Simulation summary

A neutral Sc atom on Al's site in AlN (000-1) surface, 2×2, Al adatoms, otherwise adsorbate-free (in-plane supercell area 1.00 nm²) was studied in r2SCAN+rVV10 (remark: this method missed its lab check), where its segregation energy, sixth layer → adatom position, negative if favourable equals -1.87 eV, its 6th-to-2nd-layer segregation energy, negative when segregation is favoured equals -1.41 eV and its E$_{seg}$(6→4), negative = favourable equals -0.01 eV.